First-principles data

LDA run on Ba/Hf co-doped SrTiO₃ perovskite (6 Ba replacing Sr and 6 Hf replacing Ti per 8 f.u.), Cm structure, one quasi-random supercell, no external stress, pseudo-cubic axes a, b, c from shortest to longest (remark: the same calculation in PBEsol on the r2SCAN+rVV10 structure missed its lab check) finished: ion-clamped dielectric constant in the a direction = 5.02, high-frequency dielectric constant along b = 5.02, c-axis electronic dielectric constant = 4.87